DFT results

| formula | symmetry | system | theory | remark | substitution energy [eV] |
|---|---|---|---|---|---|
| Al5 Ba5 Sn1 | P-6m2, No. 187 | Bi substituting for Sn (BiSn), 1 in 4 | r²SCAN+SOC | doubtful: it includes the strain energy of another functional's geometry | -0.85 |
| Ti2TaCo7Pt2 | P2/m | Rh substituting for Co (next to 8 Co, 2 Ta and 2 Ti), 1 in 14 | HSE06 | doubtful: it includes the strain energy of another functional's geometry | -1.31 |
| Ge4 Ir1 Rh3 Y2 | C222, No. 21 | Pb substituting for Ge (PbGe) (next to 1 Ge and 4 Rh), 1 in 12 | r²SCAN+rVV10 | - | 1.98 |
| Co7 Mn3 Pt2 | Pm, No. 6 | Ni substituting for Co (NiCo) (site 2 of 4), 1 in 14 | r2SCAN | doubtful: it includes the strain energy of another functional's geometry | -0.41 |
| C1 Mg1 Ti2 | R-3m, No. 166 | Si substituting for C (SiC), 1 in 7 | HSE06 | - | 2.93 |
| Cr6 Ga1 Ge1 | Pm-3, No. 200 | Sn substituting for Ga (SnGa), 1 in 4 | r²SCAN+SOC | doubtful: it includes the strain energy of another functional's geometry | 1.52 |
| Hf3 Pt1 S8 | C2/m, No. 12 | As substituting for S (AsS) (site 3 of 4), 1 in 24 | r²SCAN+D3(BJ) | - | 2.36 |
| Co3 Fe2 Pt3 | Pmmm, No. 47 | Al substituting for Fe (AlFe), 1 in 8 | PET-OMat-S (machine-learned potential) | - | -1.34 |
| Bi1 In1 Sb2 Te6 | Cm, No. 8 | Br substituting for Te (BrTe) (site 3 of 6), 1 in 18 | LDA | doubtful: it includes the strain energy of another functional's geometry | -0.79 |
| α-Sn | Fd-3m, No. 227 | Nb on a lattice site (NbSn), 1 in 32 | r²SCAN+SOC | doubtful: it includes the strain energy of another functional's geometry | 3.24 |
| Al2 Ga1 N2 P1 | P1, No. 1 | Sn substituting for Al (SnAl) (site 3 of 4), 1 in 8 | WC | doubtful: it includes the strain energy of another functional's geometry | 2.99 |
| Ca1 Co1 Sb2 | P4/nmm, No. 129 | Mn substituting for Co (MnCo), 1 in 8 | r²SCAN+rVV10 | doubtful: it includes the strain energy of another functional's geometry | -0.18 |
| Co1 Pt3 | Pm-3m, No. 221 | Zn substituting for Co (ZnCo), 1 in 8 | HSE06 | doubtful: it includes the strain energy of another functional's geometry | -0.11 |
| F6 Fr1 Rh1 | R-3, No. 148 | S substituting for F (SF), 1 in 18 | PBEsol | doubtful: the cell isn't fully relaxed | 2.93 |
| Nb1 S8 Ta2 W1 | P3m1, No. 156 | Se substituting for S (SeS) (site 4 of 8), 1 in 32 | r²SCAN+SOC | doubtful: it includes the strain energy of another functional's geometry | 0.38 |
| Hf1 S3 Te1 Zr1 | P-3m1, No. 164 | Cl substituting for S (ClS) (site 3 of 3), 1 in 18 | r2SCAN | doubtful: it includes the strain energy of another functional's geometry | -0.05 |
| Au1 Ni3 Zr8 | C222, No. 21 | Pt substituting for Ni (PtNi) (site 1 of 3), 1 in 9 | HSE06 | doubtful: it includes the strain energy of another functional's geometry | -1.79 |
| Al3 Co3 Nb1 Ta1 | P4mm, No. 99 | Au substituting for Co (AuCo) (next to 4 Al, 4 Co and 4 Ta), 1 in 12 | HSE06 | doubtful | 0.03 |
| As1 Ga2 In3 P4 | Cm, No. 8 | Sn substituting for Ga (SnGa) (site 2 of 2), 1 in 6 | LDA | doubtful: it includes the strain energy of another functional's geometry | 1.16 |
| C1 N2 Nb2 W1 | P-6m2, No. 187 | F substituting for N (FN), 1 in 8 | optB88-vdW | doubtful: it includes the strain energy of another functional's geometry | 1.74 |
| AlB2-type HfB2 | P6/mmm | Pd substituting for Hf, 1 in 8 | PBEsol | - | 4.83 |
| In1 N3 Zr4 | P63/mmc, No. 194 | O substituting for N (ON) (site 2 of 2), 1 in 18 | TM | doubtful: it includes the strain energy of another functional's geometry | -1.15 |
| rock-salt TiN | - | Pt substituting for Ti (PtTi), 1 in 27 | PET-OMat-S (machine-learned potential) | - | 7.31 |
| Sn2 Sr1 | P-3m1, No. 164 | Ga substituting for Sn (GaSn), 1 in 18 | r2SCAN | - | -0.08 |
| gamma′-TaCo3 | - | In substituting for Co (InCo), 1 in 24 | r2SCAN | - | 1.43 |
| Ga1 Hf5 Sb3 | P63/mcm, No. 193 | Sn substituting for Sb (SnSb), 1 in 12 | r2SCAN | - | 0.08 |
| CuInTe2 | I-42d | Hg substituting for Cu, 1 in 10 | AM05 | doubtful: it includes the strain energy of another functional's geometry | 0.36 |
| Ca2TeF2 | I4/mmm | Na substituting for Ca, 1 in 10 | vdW-DF-cx | doubtful: it includes the strain energy of another functional's geometry | 2.18 |
| Ba2 La1 O6 Ta1 | R-3, No. 148 | Ac substituting for Ba (AcBa), 1 in 8 | PBEsol | - | 0.60 |
| Pb3 S1 Se2 | P-1, No. 2 | P substituting for Se (PSe) (site 1 of 2), 1 in 8 | r²SCAN+rVV10+SOC | doubtful | 1.63 |
| Hg1 O4 W1 | C2/c, No. 15 | N substituting for O (NO) (4-fold site), 1 in 16 | r²SCAN+rVV10 | doubtful: it includes the strain energy of another functional's geometry | 4.28 |
| Cd3 S2 Te2 Zn1 | Pm, No. 6 | P substituting for S (PS) (next to 4 Cd), 1 in 8 | r²SCAN+D4+SOC | doubtful: it includes the strain energy of another functional's geometry | 2.25 |